First-principles data

Formula  Symmetry  System  Method  Remark  Result
SrMgGa2  R3m  -  HSE06  -  N(E) within ~0.2 eV of EF 0.399 states/eV per atom; ⟨vF⟩ 5.475 10⁵ m/s
RbMgTlF₄  I4mm  +2.4% isotropic strain within the (001) plane  HSE06  -  calculated electronic band gap 5.52 eV
Ru₂CuAl  Pmmm  -  PBEsol  without LO-TO splitting  maximum zone-center phonon frequency (no LO-TO splitting) 328 cm⁻¹
AgAl₅  C2/m  at the lattice parameters of NiAl₅  r²SCAN  doubtful  direction-averaged Drude plasma frequency 9.114 eV